According to GGA-PBE, CaCsCl3 [Cmcm, #63] has a crystallographic density Dx of 2.85 g/cm^3, an energy relative to competing phases of 26 meV/atom and an E_coh of 3.69 eV/atom. Experimentally, CaCsCl3 (Pm-3m) has a density of 2.9 g/cm³.
At the r²SCAN level, MnNiK2Te3 [Cm, #8] shows a largest local moment of 4.15 μ_B, a saturation magnetic polarisation Js of 0.00 T and an energy of the lowest non-ferromagnetic order relative to the ferromagnetic state of 0.0 meV per magnetic atom.
According to r²SCAN, Cr2CuRbO8 [C2/m, #12] (remark: the magnetic order is undecided) has a largest local moment of 1.01 μ_B, a saturation magnetic polarisation Js of 0.13 T and an energy of the lowest non-ferromagnetic order relative to the ferromagnetic state of 0.0 meV per magnetic atom.
According to PBEsol+DMFT at 600 K with a fixed double counting, Ti2RaAs2O [P4/mmm, #123] has a DMFT magnetic-ion character of the band-edge states (lesser of the two edge values, 0 if there is no gap or a broad band defines it) of 0.0 %.